Calculated properties

1. half-Heusler TiNiSi: PBE reciprocal of the direction-averaged inverse hole effective mass 1.128 m₀, Hill shear modulus 92.73 GPa, modulus of elasticity (Hill average) 232.3 GPa, elastic stiffness constant C11 262.8 GPa, elastic stiffness constant C12 103.3 GPa
2. MgCoO2 (Pmn2_1), (100) face, 6.6 Å thin film: r2SCAN (remark: not the ground state) calculated energy gap 0.89 eV